Tl5Cd6Sn2Te5F11 (P-4m2, no. 115), non-spin-polarized by r2SCAN+rVV10 => theoretical electronic band gap 1.2 eV
Re(0001) bonded to HfSiO4(100) by r2SCAN+rVV10 with HSE06 band edges => Schottky barrier to the conduction band 2.81 eV
c-BN(110) deposited on monoclinic SrNb2O6(010) by r2SCAN+rVV10 => work of separation per unit area 1.39 J/m², smallest cross-interface atomic separation 1.46 Å, dipole potential step across the interface 1.89 eV
cubic InAs(110)/tetragonal ThOTe(001) heterojunction by r2SCAN+rVV10 with HSE06 band edges => valence band discontinuity ΔE_v (positive if higher in InAs) 0.412 eV, conduction band discontinuity ΔE_c (positive if higher in InAs) 0.161 eV
TiTaB3 (Cmcm, no. 63) by r²SCAN => magnetic moment 0.0 Bohr magnetons per atom
TiS2 contact to GaTe monolayer by r2SCAN+rVV10 with HSE06 band edges (remark: this method failed a lab check: a barrier's change between two contacts, against spectra) => Schottky barrier to the conduction band 1.78 eV, Schottky barrier to the valence band 0.344 eV
trigonal Sb2Te(0001) deposited on cubic NbC(100) by r2SCAN+rVV10 => work of separation per unit area 0.728 J/m², smallest cross-interface atomic separation 2.96 Å, ΔΦ (Sb2Te relative to NbC) 0.858 eV
GaAs0.25Sb0.75/In0.3125Al0.6875As on In0.28Al0.72As(001) by HSE06 + SOC => conduction band discontinuity ΔE_c (positive if higher in In0.3125Al0.6875As) 0.0930 eV, valence band discontinuity ΔE_v (positive if higher in GaAs0.25Sb0.75) 1.10 eV, theoretical energy gap of GaAs0.25Sb0.75 0.695 eV, theoretical energy gap of In0.3125Al0.6875As 1.89 eV
Lu2Mo4Ga3C3 (Cmcm), (010) surface by r²SCAN => workfunction 4.0 eV
rhombohedral Al2O3(01-12) deposited on tetragonal TeO2(100) by r2SCAN+rVV10 => work of separation per unit area 0.759 J/m², smallest cross-interface atomic separation 1.87 Å, dipole potential step across the interface 0.624 eV
Pt2Si (P-62m) by r²SCAN => incompressibility 218 GPa
Zr3ReOsSi2(110) surface (I41md, no. 109) by r²SCAN => surface energy 1.6 J/m²